First-principles data

PBEsol run on B2 MgAu finished: N(E) within ~0.2 eV of EF = 0.272 states/eV per atom, average electron speed at the Fermi level = 13.03 10⁵ m/s, polarization-averaged intraband plasma energy = 8.813 eV, product of resistivity and electron mean free path, averaged over directions = 8.758 10⁻¹⁶ Ω m²
PBEsol run on HfRhCoAl (space group P4mm) finished: N(E) within ~0.2 eV of EF = 0.528 states/eV per atom, average electron speed at the Fermi level = 3.616 10⁵ m/s, VRH shear modulus G = 63.05 GPa, Young's modulus (Voigt–Reuss–Hill average) = 170.3 GPa, C11 = 230.5 GPa, C12 = 178.9 GPa